VUSe3 (space group Pnma)
functional: r2SCAN meta-GGA
rms vibrational amplitude of uranium along a single axis at T = 298 K: 0.094 angstrom
rms vibrational amplitude of vanadium along a single axis at T = 298 K: 0.089 angstrom
rms vibrational amplitude of selenium along a single axis at T = 298 K: 0.091 angstrom

CdNa6O4 (space group P4_2/nmc)
functional: r2SCAN meta-GGA
rms vibrational amplitude of sodium along a single axis at T = 298 K: 0.109 angstrom
rms vibrational amplitude of cadmium along a single axis at T = 298 K: 0.091 angstrom
rms vibrational amplitude of oxygen along a single axis at T = 298 K: 0.095 angstrom

SnGeTe3 (space group P-31m)
functional: r²SCAN+rVV10
rms vibrational amplitude of tin along a single axis at T = 298 K: 0.140 angstrom
rms vibrational amplitude of germanium along a single axis at T = 298 K: 0.122 angstrom
rms vibrational amplitude of tellurium along a single axis at T = 298 K: 0.133 angstrom

melilite CoSr2Ge2O7
functional: r²SCAN+U
rms vibrational amplitude of strontium along a single axis at T = 298 K: 0.101 angstrom
rms vibrational amplitude of cobalt along a single axis at T = 298 K: 0.088 angstrom
rms vibrational amplitude of germanium along a single axis at T = 298 K: 0.079 angstrom
rms vibrational amplitude of oxygen along a single axis at T = 298 K: 0.114 angstrom